Q: What does DFT-HSE06 give for Cu2ZnSiSe2Te2 in Fmm2 (-2% uniaxial strain along [001])?
A: The volume per atom is 24.0 A^3/atom.